DFT results

r2SCAN predicts that hexagonal SrPdP (space group P-6m2) has a visible light transmission (VLT) through a 10 nm film of 44 %.
r2SCAN with HSE06 band edges gives Ga_i in orthorhombic La3GaO6 (space group Cmc21) a (0/+) defect level above the top of the valence band of 4.00 eV, a (0/+) defect level below the bottom of the conduction band of 1.48 eV, a (−/0) defect level above the top of the valence band of 4.01 eV and a (−/0) defect level below the bottom of the conduction band of 1.47 eV.
r2SCAN predicts that monoclinic LaIrIn (space group C2/m) has an EFG asymmetry parameter η at the La site of 0.58, a main component Vzz of the EFG tensor at Ir of 47.4 ×10²¹ V/m² and an EFG asymmetry parameter η at the Ir site of 0.53.
r2SCAN+rVV10 predicts that an Ag (111)/NaCl (001) stack has a film–substrate separation of 3.07 Å.